HSE06 gives the (110) surface of tetragonal NbTi2Sb (P4/mmm) (9.7 Å film) a work function φ of 4.3 eV. MS-B86bl gives orthorhombic Al5Co4Ru (Cmmm) a N(E) within ~0.4 eV of EF of 0.290 states/eV per atom. r2SCAN+rVV10 gives the Cu(Si) defect in B20 CoSi (P213) (1 in 16) (remark: doubtful: the moment doesn't fit the electron count, so bands are partly filled on this k-mesh) a total spin moment per cell of 3.842 μ_B and a highest spin magnetic moment among all atomic sites of 0.561 μ_B. r2SCAN predicts that TiAgAuGa (P4/nmm) has a total magnetic moment per atom of 0.3 μB per atom.